[r2SCAN meta-GGA] Ba2BiCsO5 (space group Immm, #71): formation energy = -2.07 eV/atom
[r²SCAN+rVV10] BiSn3 (space group P4/mmm, #123): formation energy = 0.10 eV/atom
[r²SCAN+rVV10] C13H9Cl2N5O2S (space group P-1, #2): formation energy = -0.05 eV/atom
[r2SCAN meta-GGA] Na2BiPuO6 (space group R3): formation energy = -2.01 eV/atom